Simulation summary

| crystal | case | theory | remark | ⁶⁷Zn C_Q [MHz] |
|---|---|---|---|---|
| amorphous oxide of In and Zn in the atomic ratio 1:3 | Zn atom (bonded to 5 O; 3.44 Å from the defect) at an O vacancy holding one H (charge +1; as H on metal; the missing O was bonded to 1 In and 3 Zn; nearest metals In at 1.9 Å, Zn at 2.0 Å, Zn at 2.0 Å, Zn at 2.3 Å and Zn at 3.4 Å) | HSE06 on r2SCAN geometries | such values missed their lab check; a learned potential made the glass; includes a lasting rearrangement of the glass | -14.8 |